Formula, Symmetry, System, Functional, Result
monoclinic Hf2Ta2Se7Te, Pm, "neutral missing Ta atom (site 2 of 2), 24-atom supercell, elemental reference states", r2SCAN+D3(BJ), formation energy 3.0 eV
monoclinic CaGa4O7, C2/c, -, r2SCAN+D3(BJ)-ATM, formation energy -2.3 eV/atom
monoclinic Mn2SnS6, C2/m, -, rVV10, largest spin moment on one atom 2.865 μB
orthorhombic NbWV2S8, Pmm2, -, HSE06+D3(BJ), density of states within about 0.4 eV of the Fermi level 0.114 states/eV per atom; spin polarisation near the Fermi level -25.22 %; largest spin moment on one atom 1.439 μB